DFT results

| Formula | Symmetry | System | Method | Result |
|---|---|---|---|---|
| Al4SSeTe2 | P3m1 | - | PBE0@PBE | computed minimum direct band gap 2.593 eV |
| HfZrTiSiO8 | I-4m2 | +0.8% biaxial strain in the (001) plane | CHGNet 0.3.0 (machine-learned potential) | energy relative to the unstrained structure 1.397 meV atom⁻¹; ⟨σ_∥⟩ (tension positive) 2.312 GPa |